First-principles data

DFT-r2SCAN predicts that InLa4Pd12 (#229) has a formation energy of -0.83 eV per atom.
DFT-r2SCAN predicts that Ca6N3Br2Cl (P-3m1) has a gap slope with pressure of -29.2 meV/GPa, a calculated gap slope with log volume of 1.81 eV, a calculated least direct gap slope with log volume of 1.81 eV and a hydrostatic bulk modulus of 62.0 GPa.
DFT-r2SCAN gives cobalt antimony sulfide (CoSbS) (#29) a nearest neighbours (Co–S) of 2.31 Å and a nearest neighbours (Sb–S) of 2.49 Å.
DFT-HSE06 gives Ce3K3S8Zr (#166) a calculated least direct gap of 2.61 eV.
DFT-r2SCAN predicts that Rh2TaGe (Cmcm) has a field gradient Vzz (Rh) of 5.28 ×10²¹ V/m², a field gradient's asymmetry (Rh) of 0.44, a field gradient Vzz (Ta) of 15.6 ×10²¹ V/m², a field gradient's asymmetry (Ta) of 0.11, a quadrupole coupling size (Ta) of 1193 MHz and a highest NQR line (Ta) of 255 MHz.
DFT-r2SCAN predicts that Pd8PtSb2 (#71) has a formation energy of -0.31 eV per atom.
DFT-r2SCAN gives CdHf3O8Rb2 (#160) a calculated least direct gap of 4.17 eV and a calculated band gap with spin-orbit coupling of 3.86 eV.
r2SCAN+rVV10 predicts that CaSb6Y5 (#12) has a mean Bader basin volume (Ca) of 14.5 Å³, a mean Bader basin volume (Y) of 16.9 Å³ and a mean Bader basin volume (Sb) of 43.3 Å³.
DFT-r2SCAN predicts that Cu5InPd6 (#65) has an interband ε2 (3 eV) of 9.5 and an interband ε2 (5 eV) of 5.6.
r2SCAN+U shifted to the HSE06 gap predicts that Na2O3U (#12) has a refractive index at long wavelengths of 1.87, an electronic permittivity of 3.51, a refractive index at 589 nm of 1.94, a birefringence at long wavelengths of 0.142, a birefringence at 589 nm of 0.204 and an onset of direct absorption at 1 per μm of 2.66 eV.
DFT-r2SCAN predicts that Hf2NNi (#63) has a calculated band gap with spin-orbit coupling of 0.00 eV.
r2SCAN+rVV10 gives Br5LaPu (#11) a field gradient Vzz (La) of -4.48 ×10²¹ V/m², a field gradient's asymmetry (La) of 0.65, a quadrupole coupling size (La) of 22.3 MHz and a highest NQR line (La) of 4.57 MHz.